Calculated properties

Q: What does r2SCAN+rVV10 give for the band of the antisymmetric Ge-H stretch of GeH3 bonded to Ge (4 modes per cell) at the reacting site after the step Ge2H6(g) → GeH3* + GeH3* (at the two atoms of one dimer (bare Ge and bare Ge)) on otherwise hydrogen-saturated 2×1 germanium (001) surface (2.6 nm² cell) (remark: not checked against measurements; the product may have lower forms)?
A: The IR intensity per cell from the dynamic dipole normal to the surface is 18 km/mol.

Task: estimate the DFT-r2SCAN result for cubic BN (F-43m) containing 1.3×10²¹ cm⁻³ substitutional Si on N sites (1.56% site fraction) (periodic array of neutral dopants, at the undoped r2SCAN lattice, site symmetry 3m, no spin-orbit coupling) (remark: not checked against measurements; another form is close in energy, and other methods may prefer it).
Answer: VBM energy of the doped crystal relative to the pristine VBM, after alignment at the host cores -0.177 eV, unfolded weight at the valence band edge E_v 82 %, projection of the VBM state onto Si 1.1 %, valence band edge spin splitting (minority minus majority) 0.026 eV, dopant-induced CB edge shift (host-core reference) -0.001 eV and CBM spectral weight 98 %

Q: What does PBEsol ΔSCF on r2SCAN geometries give for an O atom (bonded to 2 Hf at 2.01 to 2.02 Å and 1 Ti at 2.13 Å; 2.9 Å from the defect's centre; 2.1 Å into the monoclinic HfO2(001) from the electrode's outer plane) at interstitial C (0.5 Å outside the electrode's outer plane) in a stack of Ti3AlC–monoclinic HfO2–Ti3AlC junction with all three layers (001)-oriented (remark: atoms' shifts narrowly missed their lab check; one small model of the interface; the stack's own moments are left out)?
A: The O 1s core-level shift relative to the same atom in the defect-free structure is -0.18 eV, the initial-state contribution to the O 1s core-level shift relative to the same atom without the defect is -0.25 eV and the final-state relaxation contribution to the O 1s BE shift vs. the same atom with no defect is 0.07 eV.

Q: What does DFT-PBEsol give for the band of the Mo-O stretch of O bonded to Mo and Si (mixed with the Si-O stretch of O bonded to Mo and Si; one mode per cell) at the reacting site before the step O-MoCl4* + AlMe3 → O-MoMeCl3* + AlMe2Cl (earlier: MoCl5 binds at O-H and loses Cl as HCl) on Q³ α-cristobalite SiO2(101) surface (4.9 SiOH nm⁻²) (1.6 nm² cell)?
A: The average length of the stretching bonds is 1.792 Å.